clean AlN(000-1)-(2×2) surface with Al adatoms, reaction NH2N(CH3)2(g) → NH2* + N(CH3)2* (dissociative adsorption; NH2 goes to the N rest atom and N(CH3)2 to the Al adatom) at an adatom and the nearest rest atom (bare Al and bare N), in-plane supercell area 1.00 nm² / transition-state theory on HSE06-D3(BJ)//r²SCAN+rVV10 (remark: r2SCAN+rVV10 missed its lab check on barriers) / log₁₀ of the rate of crossing the barrier from the gas, per free site, in s⁻¹, at p = 1 Torr and T = 1100 °C 3.9 / log₁₀ of the rate of crossing the barrier from the gas, per free site, in s⁻¹, at p = 1 Torr and T = 1350 °C 3.6 / log₁₀ of the rate of crossing the barrier from the gas, per free site, in s⁻¹, at p = 1 Torr and T = 1600 °C 3.5 / log10 of the rate constant in s⁻¹ from the adsorbed state at 1100 °C 6.8 / log10 of the rate constant in s⁻¹ from the adsorbed state at 1350 °C 7.8 / log10 of the rate constant in s⁻¹ from the adsorbed state at 1600 °C 8.5
Ru(EtCp)2 adsorbed on Ru(10-15) precovered with 5.9 O per nm², slab cell with a surface area of 1.69 nm² / RPBE//rev-vdW-DF2 (remark: the same calculation in rev-vdW-DF2 missed its lab check on clean surfaces; the layer rearranges into a higher form than its reference, and a lower one may exist; an adsorbate's ring lies on the surface, and has nearly left its metal; an adsorbed state may be short-lived; the search may have missed a lower arrangement of the layer) / adsorption energy E_ads (negative = bound) 0.81 eV / ΔE_ads relative to the clean surface (positive = weaker adsorption) 0.52 eV
aqueous [Ag(C2H7NO)(OH)], linear, singlet, ligand bound by 1 amine N, protonated at alcohol O; ligand, in any protonation state: ethanolamine / B3LYP-D4/C-PCM with 12 explicit outer waters / average distance from silver to the coordinated amino nitrogen 2.141 Å / average Ag–O distance to the hydroxo ligands 2.098 Å / number of hydrogen bonds accepted from the solute by outer-shell water molecules 2 / number of solute–outer water hydrogen bonds with the solute as acceptor 3
the reaction CH2OH* → CHOH* + H* on Hf/N-terminated HfN(100) / harmonic transition-state theory on rev-vdW-DF2 (remark: this method missed its lab check on barriers) / log10 k_fwd (s⁻¹) at 200 °C -2.5 / log10 k_fwd (s⁻¹) at 300 °C 0.2 / log10 k_fwd (s⁻¹) at 400 °C 2.1 / log10 of the site-normalized backward rate constant in s⁻¹ at unit coverages, 300 °C 8.2